Simulation summary

With HSE06 on r2SCAN geometries, we obtain for an O atom (bonded to 1 Ga and 3 Zn; 3.60 Å from the defect) at interstitial H (charge -1; as a hydroxyl; nearest metals Zn at 2.4 Å, Zn at 2.5 Å, Ga at 2.5 Å, Ga at 2.8 Å and In at 3.2 Å) in amorphous In-Ga-Zn oxide (In:Ga:Zn = 1:1:4) (remark: such values missed their lab check; a learned potential made the glass; it may ionize in a larger cell; metals trap two of the electrons, and in HSE06 such forms are almost never as stable as charge +1; includes a lasting rearrangement of the glass) a ¹⁷O quadrupole coupling constant (C_Q) of -2.32 MHz.

Calculations on polar orthorhombic (Pca21) HfO2 with La on 6.25% of the cation sites, compensating vacancies on 1.56% of the O sites and uncompensated vacancies on 1.56% of the O sites (stress-free, one quasi-random Hf30La2O62 cell, single domain, axis 1 the long one and 3 along the polarization as counted from fluorite) with GGA-PBEsol (remark: not checked against measurements; the gap is narrow, which makes responses unsure) yield a d33 of -2.8 pm/V, a d31 of -2.6 pm/V, a d32 of -2.3 pm/V, a d15 of -3.5 pm/V, a d24 of 7.1 pm/V and an effective d33,f of a film clamped by its substrate, along c of -4.38 pm/V.

Calculations on Cl at an interstitial site (Cl_i) in cubic Cu (space group Fm-3m) (under 1 bar each of HCl and H2, if no compound forms) with r²SCAN (remark: not checked against measurements; the small cell strains the interstitial, raising its energy) yield a log₁₀ ceq (dissolved Cl atoms per host atom, T = 100 °C) of -73.2, a log₁₀ ceq (dissolved Cl atoms per host atom, T = 400 °C) of -42.8 and a log₁₀ ceq (dissolved Cl atoms per host atom, T = 800 °C) of -28.7.

With r²SCAN, we obtain for interstitial As in rhombohedral YOF (space group R-3m) (remark: the guest may have taken a host atom's site) a nearest-neighbor As-O distance (charge state +5) of 1.69 Å, a nearest-neighbor As-O distance (charge state +3) of 1.81 Å and a nearest-neighbor As-Y distance (charge state -3) of 2.52 Å.

With r2SCAN-D4//ωB97X-D3(BJ), we obtain for the product complex of the gas-phase abstraction MoI4 + SiH3 → MoI3 + SiH3I (quartet) (remark: not checked against measurements) an enthalpy minus the summed enthalpies of the isolated reactants, all at 298 K of -85.3 kJ mol⁻¹.

Calculations on atomic C adsorbed on Si/Ti-terminated C54-TiSi2(131) (axes a < b < c) with rev-vdW-DF2 (remark: the surface itself rearranges) yield a q_ads (Bader) of -2.23 e, a work function shift on adsorption at 1 adsorbate per 1.11 nm² of 0.02 eV and an ω_max of the adsorbate (harmonic) of 880 cm^-1.

Calculations on the fragmentation of adsorbed SiCl2CH3 into CH3 and SiCl2 adspecies on Si-terminated CoSi2(111) with RPBE//rev-vdW-DF2 yield an activation barrier relative to the adsorbed reactant of 0.88 eV.

Calculations on the Si(NH2)3-NHSiH3 + 2 HF reaction in water (Si–N cleavage, silicon nitride cluster model) (3 further explicit waters, etchant at 1 mol/L, its parts already together, associative path) with r2SCAN-D4/SMD//B3LYP-D4 (remark: this method missed its lab check; in ωB97M-V/SMD it lies below a neighboring minimum, so is no barrier from that side) yield a TS4 Gibbs energy ΔG referenced to the separate reactants at 25 °C (transfer of hydrogen) of -77.4 kJ mol⁻¹.

Calculations on an O dangling bond (backed by two Hf) near the interface of amorphous HfO2 on monolayer WSe2 (1.5 Å into the amorphous HfO2 from interface 1, total charge 0, reaction: O-H + H′2 → O-H′ + HH′) with r2SCAN+rVV10 + harmonic transition-state theory (remark: one path at one site in one model; only H's modes are counted; no tunnelling; not checked against measurements) yield a H/D KIE for the forward step at 125 °C of 4.3, a H/D KIE for the forward step at 400 °C of 2.8, a reverse H/D kinetic isotope effect at 125 °C of 4.0 and a reverse H/D kinetic isotope effect at 400 °C of 2.8.

With r2SCAN on HSE06 geometries, we obtain for a substitutional Ni dopant (NiSi) in Si (charge +1, spin 1/2, about C3v symmetry, nucleus: Si with 4 Si at 2.36 Å, 7.64 Å from the atom with the most spin, mean of 3 alike) (remark: sensitive to the k-mesh) an atomic spin population (Voronoi partitioning) of 0.009 electrons.

Calculations on the gas-phase reaction between TiBr4 and SiH3 yielding TiBr3 and SiH3Br by abstraction with ωB97X-D3(BJ) yield a distance between the Ti and Br atoms of the reacting bond in the first reactant of 2.30 Å, a MBO(Ti–Br) for the reacting bond in the first reactant of 1.24 and a Hirshfeld charge of Ti in the first reactant of 0.30 e.

Calculations on H2O adsorbed on bare InP(110) (coverage 0.68 per nm², intact) with r2SCAN+rVV10 yield an adsorbate net charge from Bader analysis of -0.01 e and a VL shift upon adsorption of -0.06 eV.

With r2SCAN+rVV10, we obtain for monoclinic HfO2, space group P21/c, with Si substituted on 6.25% of the cation sublattice (clamped to the polar phase's (001) plane at -3% biaxial strain, in its own lowest orientation, one quasi-random Hf30Si2O64 cell) a Z*(Si), mean of 4.39 e, a Z*(Hf), mean of 5.11 e and a Z*(O), mean of -2.53 e.

Calculations on O_i in low-density a-InGaZnO4 (ρ = 5.53 g/cm³) (at a site where it rests at charge 0 as a peroxide ion, with O bonded to Zn at 1.96 Å, In at 2.13 Å, and O bonded to In at 2.18 Å, In at 2.24 Å, In at 2.33 Å, Fermi level at the conduction band minimum, against ½O2) with HSE (remark: a learned potential made the glass; not checked against measurements, and a related check on crystals missed; a single hole may be bound too weakly; one site in one model; includes a lasting rearrangement of the glass) yield a defect formation energy E^f[X^q] for q = -1 of 0.56 eV.

With B3LYP-D4/C-PCM, we obtain for the third transition state in the aqueous oxidation of the In-As bond of In(OH)2(H2O)-AsH2 (a cluster model of InAs) by H2O2 (3 further explicit waters, etchant at 1 mol/L, multistep oxidation; at this point: In-As breaks) an internuclear distance of the scissile In–As bond to the leaving group of 3.592 Å and an imaginary-mode frequency νi (magnitude) of 42 cm^-1.

Calculations on diffusion of interstitial Li in tetragonal rutile SnO2 (path: the lowest for long-range travel along one line, charge +1) with GGA-PBEsol (remark: not checked against measurements) yield a barrier height for migration of 0.11 eV, a pressure derivative of the migration barrier, dE_m/dP of -0.7 Å³, a rate of change of the diffusion barrier with equibiaxial tensile strain in the (001) plane of -2 meV/%, a smallest signed change in migration barrier per unit tensile strain over all orientations, uniaxial stress along [100] of -21 meV/% and a max. dE_m/dε over orientations (uniaxial stress ∥ [100], tensile ε > 0) of 20 meV/%.